Task: estimate the r2SCAN result for BaGaSn (No. 156).
Answer: mean Bader basin volume V_Bader of Ba 30.2 Å^3, mean Bader basin volume V_Bader of Ga 28.3 Å^3 and mean Bader basin volume V_Bader of Sn 37.5 Å^3